| Crystal | Symmetry | Case | Functional | Remark | Result | observed |
|---|---|---|---|---|---|---|
| Cu2SrGeSe4 | Ama2, orthorhombic | - | r2SCAN | - | density 5.24 g/cm3; energy above the convex hull of competing phases 12 meV/atom; cohesive energy Ec 3.76 eV atom⁻¹ | density 5.279 g/cm³ (orthorhombic, single crystal, from X-ray cell) |
| Sr8BiZr7O24 | P-1 | - | r2SCAN0 | - | net magnetic moment μ 0.03 μB per atom | - |
| InSc3S | Pnma, orthorhombic | - | r2SCAN | - | calculated band gap Eg 0.00 eV | - |
| (10-10) ZrN surface | P63/mmc, hexagonal | - | PBEsol | - | workfunction 3.14 eV | ZrN (Fm-3m): work function 3.9 eV |
| PdLu8Ge3O20 | P1, triclinic | - | r2SCAN | - | bulk modulus K 107 GPa | - |
| MoIn20Bi11Se48 | P1, triclinic | - | r2SCAN+rVV10 | - | calculated band gap Eg 1.24 eV | - |
| SnGa2Te | I-42d, tetragonal | - | r2SCAN+rVV10 | - | net magnetic moment μ 0.00 μB per atom | - |
| HfZnN2 | P3m1, trigonal | interstitial Li atom | r2SCAN | may include the filling of a band | Eb of one added Li atom -0.84 eV; voltage for inserting one lithium atom -0.84 V | - |
| ZnCd5O6 | C2/m, monoclinic | interstitial H atom | the study of a defect (r2SCAN, against HSE06's band edges) | - | mid-gap defect formation energy in the most favourable chemical-potential limit -0.34 eV | - |
| Ba4Nb3O10 | I4/mmm | double counting: following, kelvin: 600 | r2SCAN+DMFT at 600 K | - | spectral weight on magnetic ions normalised to the total at the poorer edge of the DMFT energy gap, assigned 0 if there is no gap or a broad band sets it 0.00 % | - |
| InZnBa | Pnma, orthorhombic | - | r2SCAN | - | shear modulus 16 GPa; tensile modulus 41 GPa | - |
| (01-12) TcAg6F12 surface | R-3, rhombohedral | - | r2SCAN | - | workfunction 6.40 eV | - |
| M'-type TaTbO4 | - | - | HSE06 (on a learned potential's structures, which DFT didn't relax again where its forces were small, with any size correction from that potential's own relaxations, and in HSE06's lattice) | - | copper interstitial migration energy along the most favorable pathway (HSE06) 0.617 eV | - |
| Zr2Zn3Ga3 | Pmmm | - | r2SCAN | - | net magnetic moment μ 0.00 μB per atom | - |
| MnMg31O32 | Pm-3m, cubic | - | r2SCAN0 | - | density 3.74 g/cm3; energy above the convex hull of competing phases 3 meV/atom | - |
| 6H-MgRbCl3 | - | - | r2SCAN+rVV10 | - | density 2.87 g/cm3; energy above the convex hull of competing phases -10 meV/atom; cohesive energy Ec 3.62 eV atom⁻¹ | density 2.77 g/cm³ (6H, single crystal) |
| (110) PbSr3Cl8 surface | I4/mmm, tetragonal | - | r2SCAN | - | specific surface energy 0.30 J/m2 | - |
| Sc2Sb | P4/nmm, tetragonal | - | r2SCAN | - | formation energy -0.90 eV atom⁻¹ | - |
| Zn17MnW18N36 | P-3m1 | - | HSE06 | - | calculated band gap Eg 0.95 eV | - |
| Pb3Si | P-4m2, tetragonal | - | r2SCAN+rVV10 | - | density 7.70 g/cm3; energy above the convex hull of competing phases 385 meV/atom; cohesive energy Ec 3.15 eV atom⁻¹; total density of states (TDOS) at EF 0.19 per eV per atom | - |
| (131) Dy6TlS4 surface | C2/m, monoclinic | - | RPBE | - | E_ads(N) from RPBE -2.24 eV | - |
| cristobalite-type BAsO4 | I-4 | - | DD-RSH-CAM with spin-orbit coupling | - | calculated bandgap difference (lowest direct − fundamental, DD-RSH-CAM) 0.38 eV | - |
| (-112) Hf3CeO8 surface | P-1, triclinic | - | r2SCAN | - | specific surface energy 1.19 J/m2 | - |
| D023 Pd3Mn | - | neutral Mn vacancy | r2SCAN | - | total magnetic moment change ΔM upon vacancy formation 3.9 μ_B | - |
| (110) B3 BeTe surface | - | atoms: as cut, against: water | HSE06, as a correction to r2SCAN+rVV10 | - | IP (HSE06) 5.25 eV; E_vac − EC (HSE06) 2.58 eV | - |
| Zn8Ti7RuN16 | P1 | - | r2SCANh | - | net magnetic moment μ 0.00 μB per atom | - |
| (100) AlNi2O4 surface | Fd-3m, cubic | - | r2SCAN | - | non-dissociative H2 adsorption energy with the r2SCAN functional -0.11 eV | - |
| ZnCdSi2As4 | I-4, tetragonal | - | r2SCAN+rVV10 | - | density 4.93 g/cm3; energy above the convex hull of competing phases 11 meV/atom; cohesive energy Ec 3.33 eV atom⁻¹ | - |
| SrBaO2 | P4/mmm, tetragonal | - | r2SCAN | - | bulk modulus K 83 GPa | - |
| HfScNaO4 | Pmc21, orthorhombic | neutral O vacancy, O-rich | r2SCAN | - | formation enthalpy 6.94 eV | - |
| RbCu7Sb8F48 | Fm-3m | no spin | r2SCAN | - | cell volume per atom 17.5 A^3/atom | - |
| Hf2MnCo5B2 | P4/mbm | - | r2SCAN | the magnetic order is undecided | net magnetic moment μ 0.55 μB per atom | - |